DFT results

compound, symmetry, case, method, remark, result
K2TlCl3, Immm, "neutral Tl-on-K antisite, 30-atom cell, from the pure elements", r²SCAN, -, E_form 2.1 eV
RhYH₆, "R3̄m, no. 166", "Er-on-Y substitution, 1 out of 4", DD-r²SCANH, doubtful, computed largest eigenvalue gap in the neighborhood of the Fermi level 1.970 eV
CuCa₄, "Pm3̄m, no. 221", "Li-on-Cu substitution, 1 out of 8", PBEsol, -, electronic density of states near the Fermi level (within about 0.4 eV) 1.067 states/eV per atom
GaCu₂RuSc₄, "R3̄m, no. 166", "neutral Ga-on-Sc antisite defect (next to 4 Cu, 1 Ga, 3 Ru and 6 Sc), 32-atom supercell, referenced to the pure elements", r²SCAN, -, E_form 0.6 eV
ordered W₀.₅Mo₀.₅Se₀.₅Te₁.₅, "Pmn2₁, no. 31", "two-dimensional structure, thickness 1 layer", r²SCAN+rVV10, -, cleavage energy 0.4 J/m²
KTlTe2, I4/mcm, "I substituting for Te, 1 in 16", optB86b-vdW, doubtful: it includes the strain energy of another functional's geometry, ΔE_sub -1.2 eV
Ni₅PdFe₆(010) surface, "Cmmm, no. 65", thickness t = 15.9 Å, r²SCAN, -, surface formation energy 2.6 J/m²
Sn₃Ni₂(0001) surface, "P6₃/mmc, no. 194", thickness t = 18.5 Å, r²SCAN, -, surface formation energy 0.9 J/m²
Co7Cu3, P3m1, -, PET-OMat-S (machine-learned potential), -, elastic stiffness constant C44 58.91 GPa; Poisson's ratio (Voigt–Reuss–Hill average) 0.306
Sn₂PtFeNb₂, "I4̄2d, no. 122", "neutral Nb-on-Fe antisite defect, 24-atom supercell, referenced to the pure elements", r²SCAN+rVV10, doubtful: it includes the strain energy of another functional's geometry, E_form 3.2 eV
InAl3As2Sb2, Cm, -, r²SCAN, -, direction-averaged hole mass m_h (harmonic mean) 0.219 mₑ; G_VRH 33.06 GPa; E_VRH 83.78 GPa; Poisson's ratio (Voigt–Reuss–Hill average) 0.267; H_V (empirical estimate) 4.992 GPa; aggregate compressional wave velocity V_P 4.827 km/s
ScHfCu, -, "(100) film, about 8 Å thick, with Ni for the outermost Cu", MGGAC, -, magnetic moment per atom 0.1 μB/atom
BaSrRhO3, C2/m, "(100) surface, 6.5 Å film", PBEsol+DMFT, -, max. long-lived d moment (PM state) 0.498 μ_B; largest instantaneous d-shell magnetic moment 1.272 μ_B; QP mass enhancement 1.805
Mo₅Nb₄Ti(110) surface, "P4/mmm, no. 123", thickness t = 9.0 Å, r²SCAN+rVV10+SOC, doubtful: it includes the strain energy of another functional's geometry, surface formation energy 2.9 J/m²
PtRhGe, "F4̄3m, no. 216", "neutral Pt vacancy, 24 atoms per supercell", PBEsol+DMFT, -, max. long-lived d moment (PM state) 0.041 μ_B; largest instantaneous d-shell magnetic moment 1.189 μ_B
MoPO4F, C2/c, -, PET-OMat-S (machine-learned potential), doubtful: it relaxed to a cell whose proportions differ from the given one's by over 8%, largest normal-mode wavenumber at the simulation cell's Brillouin-zone center 1080 1/cm
Ba2SrAu3Zn6Ga3, Fmm2, -, MACE-MPA-0 (machine-learned potential), -, K_0 48 GPa
Ga₂Au₂MgSr, "C2/m, no. 12", -, PBEsol, -, mean atomic volume 21 A^3/atom
Rh₄TiMg₃, "P4/mmm, no. 123", "neutral Rh vacancy, 32 atoms per supercell", PBEsol, -, electronic density of states near the Fermi level (within about 0.4 eV) 0.409 states/eV per atom
NiRh₂Ge(110) surface, "Fm3̄m, no. 225", thickness t = 8.3 Å, PBEsol, -, electronic density of states near the Fermi level (within about 0.2 eV) 1.177 states/eV per atom; spin polarisation near the Fermi level -42.56 %; largest single-site spin moment (m_max) 0.674 μ_B
AlRbS₂, "Ama2, no. 40", -, HSE12+SOC, -, computed band gap 4.6 eV
TiSi₂, "C2/c, no. 15", -, r²SCAN, -, electronic density of states near the Fermi level (within about 0.4 eV) 0.263 states/eV per atom
Al₂In₆N₄As₃P, "Cm, no. 8", -, PET-OMat-S (machine-learned potential), -, mean atomic volume 23 A^3/atom
ordered Zr₀.₂₅Ti₁.₇₅C, "Pm, no. 6", "neutral C vacancy (site 2 of 3), 36-atom supercell, referenced to the pure elements", r²SCAN+D3(BJ)-ATM, -, E_form 3.1 eV
ScCr3W2, Cm, -, PET-OMat-S (machine-learned potential), -, transverse sound velocity v_t of the polycrystalline aggregate 2.429 km/s; Debye temperature (elastic) 333.4 K
RuPu, "Pm3̄m, no. 221", -, r²SCAN, doubtful, electronic density of states near the Fermi level (within about 0.2 eV) 1.470 states/eV per atom; avg. Fermi velocity v_F 2.662 10⁵ m/s; spin polarisation near the Fermi level 64.27 %; largest single-site spin moment (m_max) 4.926 μ_B
CdSe, "Fm3̄m, no. 225", "Nb-on-Cd substitution, 1 out of 16", PBEsol, doubtful, ΔE_sub 0.3 eV
AlTiSiN, P63mc, "(10-10) surface, 9.8 Å film", r²SCAN, -, film thickness (nucleus to nucleus) 10.37 Å
Bi₂Mn₂Ca, "P3̄m1, no. 164", "neutral Mn vacancy, 30 atoms per supercell", r²SCAN, -, average displacement of first-nearest-neighbor atoms away from the defect site -0.034 Å; max. displacement of host atoms 0.087 Å
NaMg2AlSe4, I-42m, -, PET-MAD-S 1.6 (machine-learned potential), -, K_0 42 GPa
Sn₂Co₄ScGe₄(001) surface, "I4̄2m, no. 121", thickness t = 4.1 Å, r²SCAN, -, computed band gap 0.0 eV
Co₂YSi₂, "I4/mmm, no. 139", "neutral Co-on-Si antisite defect, 25-atom supercell, referenced to the pure elements", r²SCAN, -, E_form 2.7 eV